Crystal & Symmetry & Functional & Remark & Onset of direct absorption at 1 per μm [eV] & Computed onset above band gap [eV] & Onset of direct absorption at 10 per μm [eV] & Direct absorption at 589 nm [per μm] & Efficiency of an ideal solar cell 0.5 μm thick by direct absorption [%] \\
\hline
tetragonal SrEuH₂Br₂ & P4mm, #99 & r2SCAN shifted to the HSE06 gap & - & 3.01 & 0.22 & 3.47 & 0.00 & 4.4 \\
monoclinic ZnSnGe₂O₆ & C2/c, #15 & r2SCAN shifted to the HSE06 gap & - & 3.43 & 0.10 & 3.97 & 0.00 & 1.5 \\
BaZnOS & P3m1 & r2SCAN shifted to the HSE06 gap & - & 3.57 & 0.05 & 4.21 & 0.00 & 1.0 \\
PbCo3(P2O7)2 & P21/c & r2SCAN+U shifted to the HSE06 gap & - & 4.87 & 0.07 & 6.58 & 0.00 & 0.0 \\
GdScS3 & Pnma & r2SCAN shifted to the HSE06 gap & - & 3.05 & 0.26 & 3.36 & 0.00 & 4.0 \\
brownmillerite Sr₂ScGaO₅ & - & r2SCAN shifted to the HSE06 gap & - & 5.12 & 0.62 & 5.85 & 0.00 & 0.0 \\
RbPrW2O8 & C2/c & r2SCAN shifted to the HSE06 gap & 4f levels left out & 5.40 & 0.08 & 5.54 & 0.00 & 0.0 \\
monoclinic Ca₆PoSe₅ & C2/m, #12 & r2SCAN+rVV10 shifted to the HSE06 gap & - & 3.25 & 0.63 & 3.89 & 0.00 & 2.1 \\
monoclinic ZnGa₂Br₈ & C2/m, #12 & r2SCAN+rVV10 shifted to the HSE06 gap & - & 4.26 & 0.10 & 4.91 & 0.00 & 0.0 \\
hexagonal CsPb(CO₃)F & P6̄m2, #187 & r2SCAN shifted to the HSE06 gap + spin-orbit coupling & - & 4.01 & 0.01 & 4.32 & 0.00 & 0.0 \\
triclinic Gd₂Te₄SO₁₄ & P1̄, #2 & r2SCAN shifted to the HSE06 gap & - & 4.96 & 0.08 & 5.21 & 0.00 & 0.0 \\
tetragonal ScNbO₄ & I4₁/a, #88 & r2SCAN shifted to the HSE06 gap & - & 5.23 & 0.28 & 5.34 & 0.00 & 0.0 \\
scheelite HoVO₄ & - & r2SCAN shifted to the HSE06 gap & 4f levels left out & 4.47 & 0.15 & 4.76 & 0.00 & 0.0 \\
zircon-type HoAsO₄ & - & r2SCAN shifted to the HSE06 gap & 4f levels left out & 6.42 & 0.35 & 7.24 & 0.00 & 0.0 \\
triclinic Zr₂ON₂ & P1, #1 & r2SCAN shifted to the HSE06 gap & - & 3.34 & 0.53 & 3.90 & 0.00 & 2.5 \\
tetragonal Fr₂TlZrOF₅ & I4mm, #107 & r2SCAN shifted to the HSE06 gap + spin-orbit coupling & - & 5.27 & 0.25 & 5.33 & 0.00 & 0.0 \\
monoclinic KAlTe₂ & C2/c, #15 & r2SCAN+rVV10 shifted to the HSE06 gap & - & 3.17 & 0.33 & 3.78 & 0.00 & 2.8 \\
RbKAl2Cl8 & R-3 & r2SCAN+rVV10 shifted to the HSE06 gap & - & 7.14 & 0.21 & 7.85 & 0.00 & 0.0 \\
trigonal AcScTeO₆ & P312, #149 & r2SCAN shifted to the HSE06 gap & - & 5.42 & 0.64 & 5.88 & 0.00 & 0.0 \\
LaMnGeO5 & P-1 & r2SCAN+U shifted to the HSE06 gap & - & 3.21 & 0.24 & 4.15 & 0.00 & 2.2 \\
triclinic C₂₂H₁₆N₂O₁₄ & P1̄, #2 & r2SCAN+rVV10 shifted to the HSE06 gap & - & 3.86 & 0.01 & 3.86 & 0.00 & 0.1 \\
C10H10N2O & P-1 & r2SCAN+rVV10 shifted to the HSE06 gap & - & 3.71 & 0.02 & 3.76 & 0.00 & 0.5 \\
orthorhombic YbBiGeO₅ & Pbca, #61 & r2SCAN shifted to the HSE06 gap & - & 4.41 & 0.00 & 7.63 & 0.00 & 0.0 \\
C6H12O14P2Zn & P-1 & r2SCAN+rVV10 shifted to the HSE06 gap & - & 4.77 & 0.03 & 4.84 & 0.00 & 0.0 \\
monoclinic CaPbGeO₅ & C2/c, #15 & r2SCAN shifted to the HSE06 gap & - & 3.50 & 0.55 & 4.04 & 0.00 & 1.1 \\
monoclinic Na₂ScInSi₄O₁₂ & C2, #5 & r2SCAN shifted to the HSE06 gap & - & 6.57 & 0.25 & 7.22 & 0.00 & 0.0 \\
trigonal CsV₂AsO₈ & P3̄, #147 & r2SCAN shifted to the HSE06 gap & - & 4.31 & 0.08 & 4.34 & 0.00 & 0.0 \\
monoclinic C₁₀H₁₆Br₄Se & C2/c, #15 & r2SCAN+rVV10 shifted to the HSE06 gap & - & 3.86 & 0.03 & 3.90 & 0.00 & 0.2 \\
monoclinic Cu(IO₃)₂ & P2₁/m, #11 & r2SCAN+rVV10 shifted to the HSE06 gap & - & 3.73 & 0.28 & 4.94 & 0.00 & 0.4 \\
rhombohedral C₈H₂₄As₆BiN₂RbS₁₂ & R3̄, #148 & r2SCAN+rVV10 shifted to the HSE06 gap & - & 3.04 & 0.26 & 3.50 & 0.00 & 3.6 \\
monoclinic Ba₂SrPbSe₄ & P2/m, #10 & r2SCAN+rVV10 shifted to the HSE06 gap & - & 3.05 & 0.22 & 3.48 & 0.00 & 3.9 \\
monoclinic Sr₂V₃O₉ & P2₁/c, #14 & r2SCAN+U shifted to the HSE06 gap & - & 4.08 & 0.98 & 4.24 & 0.00 & 0.7 \\